Calculated properties

crystal; case; method; remark; result
AbbA CbA-stacked antiparallel heterobilayer of SnS2 on GaS; anion positions in capital letters, lowest plane first, strained to remove the lattice mismatch; rev-vdW-DF2; "not checked against measurements; sensitive to the choice of valence shells"; "relative stacking energy (AbbA BaC set to zero) -3.18 meV per unit cell; interlayer distance between facing atomic planes 3.018 angstrom"
antiparallel-stacked heterobilayer of ZrS2 atop GaSe with the stacking sequence AbbA AcB; anion positions in capital letters, lowest plane first, strained to remove the lattice mismatch; r2SCAN+rVV10; not checked against measurements; "relative stacking energy (AbbA BaC set to zero) 59.87 meV per unit cell; interlayer distance between facing atomic planes 3.741 angstrom; electrostatic potential jump from the vacuum below to the vacuum above -122.5 mV"
AbbA CbA-stacked antiparallel heterobilayer of SnSe2 on GaSe; anion positions in capital letters, lowest plane first, strained to remove the lattice mismatch; DFT (LDA); not checked against measurements; "relative stacking energy (AbbA BaC set to zero) -9.48 meV per unit cell; interlayer distance between facing atomic planes 2.922 angstrom; electrostatic potential jump from the vacuum below to the vacuum above -88.1 mV; interlayer shear mode (SM) frequency for rigid layers 17.3 1/cm; wavenumber of the rigid-layer breathing mode 26.6 1/cm"